## trigonal SrMgAg2Zn2 (P-3m1)
DFT-PBEsol results
volume: 21.0 Å³/atom

## CeSb (Fm-3m)
DFT-PBEsol results
volume: 30.7 Å³/atom

## Ta4NbW (P4/mmm)
DFT-r2SCAN results
volume: 17.7 Å³/atom

## Lu2Sc4Al2N (I4/mmm)
PET-OMAD-S (machine-learned potential) results
volume: 19.8 Å³/atom